First-principles data

Pt2Ag13 in P-1 by r2SCAN meta-GGA -> Drude plasma energy ħΩ_p 6.18 eV, Fermi velocity v_F (rms) 9.72 ×10⁵ m/s, resistivity–mean free path product (ρλ) 13.2 ×10⁻¹⁶ Ω m², plasma frequency along the direction where it is lowest 5.64 eV, highest plasma frequency ω_p in any direction 6.73 eV, resistivity–mean free path product along the best axis 11.5 ×10⁻¹⁶ Ω m²
Hf3Pt3As4 in I-43d by r2SCAN meta-GGA -> calculated change in the smallest direct energy gap per unit volumetric strain -1.75 eV, bulk modulus B 160 GPa
AuBi2As in R-3m by r²SCAN+rVV10 -> calculated electronic band gap 0.00 eV
Co2TiGe in Fm-3m by r2SCAN meta-GGA -> shortest Co–Ge bond length 2.51 Å, shortest Co–Ti bond length 2.51 Å
Ni12IrGe3 in P4/mmm by r2SCAN meta-GGA -> average Bader volume of Ni 10.5 Å3, average Bader volume of Ir 15.9 Å3, average Bader volume of Ge 12.5 Å3
La2Pd4GeSb3 in P-4m2 by r2SCAN meta-GGA -> La-site V_zz 1.47 ×10²¹ V/m², La-site field-gradient asymmetry parameter 0.70, La quadrupolar coupling magnitude 7.35 MHz, highest-frequency La NQR line 1.49 MHz, Ge-site V_zz -10.4 ×10²¹ V/m², Ge-site field-gradient asymmetry parameter 0.00
Sc2RhCuIn4 in Amm2 by r2SCAN meta-GGA -> bulk modulus B 97 GPa
Ba2PtO4 in I4/mmm by r2SCAN meta-GGA -> dip position in the reflection spectrum 460 nm, reflectivity at the dip wavelength 9 %
NaLiOsBr6 in P-31c by r²SCAN+rVV10 -> m_e* 8.60 m_0
BaIn4Sn2 in P42/mnm by r2SCAN meta-GGA -> atomic volume 30.3 Å^3/atom
Cs3Mg2SnCl9 in P-3m1 by r²SCAN+rVV10 -> E_above_hull 19 meV atom⁻¹, atomization energy per atom 3.54 eV per atom, theoretical density 3.49 g cm⁻³, spin-orbit-corrected formation energy per atom -2.121 eV per atom
Li3Sm3ZrSe8 in R-3m by r²SCAN+rVV10 shifted to the HSE06 gap -> refractive index perpendicular to the c axis at 589 nm 3.04, refractive index n_c at 589 nm 2.74
Tl-2212 (Tl-2212) by r2SCAN meta-GGA -> G 49.6 GPa, E 126 GPa, ν 0.27, theoretical density 7.33 g cm⁻³, bulk modulus B 92.9 GPa, A^U 0.20 [measured: density 7.46 g/cm³ (2212, theoretical density of ideal crystal), bulk modulus 120 GPa (adiabatic)]
Y3InO6 in R-3 by r2SCAN meta-GGA -> atomic volume 14.5 Å^3/atom
K2PaNpSe4 in P2/m by r²SCAN+rVV10 -> magnitude of m_s(Pa) with SOC 1.18 μB, magnitude of m_s(Np) with SOC 3.64 μB, total spin moment (SOC included) 5.80 μB per formula unit
Hf2PdGa in P4/mmm by r2SCAN meta-GGA -> Pd quadrupolar coupling magnitude 22.1 MHz, highest-frequency Pd NQR line 6.63 MHz, Ga-site V_zz -8.25 ×10²¹ V/m², Ga-site field-gradient asymmetry parameter 0.00, Ga quadrupolar coupling magnitude 34.1 MHz, highest-frequency Ga NQR line 17.1 MHz
La3Rh2Ge4 in C2/m by r2SCAN meta-GGA -> atomic volume 22.3 Å^3/atom
ZnNiOS in P6_3mc by r2SCAN meta-GGA -> m_e* (∥ ab) 2.1 m_0, electron effective mass along c 4.2 m_0
WPd2Cu in P4/mmm by r2SCAN meta-GGA -> atomic volume 14.2 Å^3/atom
Pr2Zn3Ge6 in Cmcm by r2SCAN meta-GGA -> ε_2 at 3 eV excluding the intraband (Drude) term 23, ε_2 at 5 eV excluding the intraband (Drude) term 8.9
ZnIBr in Ima2 by r²SCAN+rVV10 -> splitting of the top two valence bands 0.04 eV
Sn5Se4S in I4/mmm by r²SCAN+rVV10 -> 5s-projected electron count per Sn site in the occupied bands 1.9, Sn 5s-band center vs. E_F (occupied states) -6.41 eV, 5p-projected electron count per Sn site in the occupied bands 1.7, 4p-projected electron count per Se site in the occupied bands 4.5, Se 4p-band center vs. E_F (occupied states) -3.74 eV, 3p-projected electron count per S site in the occupied bands 4.6
C3H9B3Cl9N3Si3 in R3c by r²SCAN+rVV10 -> enthalpy of formation -0.90 eV per atom
MnGeO in Cm by r2SCAN meta-GGA -> average Bader volume of Mn 11.4 Å3, average Bader volume of Ge 21.4 Å3, average Bader volume of O 13.6 Å3